Calculated properties

| Formula | Space group | System | Method | Remark | Result |
|---|---|---|---|---|---|
| InGaNAs | P3m1 | - | RPBE+D3 | - | electronic DOS in a window of about ±0.2 eV centered on the Fermi energy 0.294 states/eV per atom |
| SnHfO3 | R-3 | 2D slab, 2 monolayers | LDA | - | harmonic mean of the directional hole effective masses 0.750 m₀ |
| W2MoN3 | P3m1 | neutral Vac_{N} defect (site 5 of 6), 48-atom supercell, elemental reference states | r²SCAN | doubtful: it includes the strain energy of another functional's geometry | ΔEf 1.61 eV |
| NbW3S2Se6 | P3m1 | Br_{Se} defect (site 1 of 6), 1 of 18 replaced | rev-vdW-DF2 | - | electronic DOS in a window of about ±0.4 eV centered on the Fermi energy 0.296 states/eV per atom |